Task: estimate the LAK on r2SCAN geometries result for an O atom (bonded to 3 Ga; 2.07 Å from the defect) at an O vacancy (charge 0; the missing O was bonded to 3 Ga; nearest metals Ga at 1.5 Å, Ga at 1.6 Å, Ga at 2.3 Å, Ga at 3.4 Å and Ga at 3.4 Å) in Ga-Zn-O in the amorphous phase (Ga:Zn at. ratio 5:1) (remark: such values missed their lab check; a learned potential made the glass).
Answer: ¹⁷O quadrupolar coupling constant C_Q 5.39 MHz

Task: estimate the HSE06 on r2SCAN geometries result for an O atom (bonded to 3 In and 1 Ga; 2.92 Å from the defect) at interstitial H (charge -1; as H on metal; nearest metals Ga at 1.8 Å, In at 2.1 Å, In at 2.3 Å, In at 3.0 Å and Ga at 3.3 Å) in In-Ga-O in the amorphous phase (In:Ga at. ratio 1:1) (remark: such values missed their lab check; a learned potential made the glass; usually not the lowest form at this charge).
Answer: ¹⁷O quadrupolar coupling constant C_Q 2.15 MHz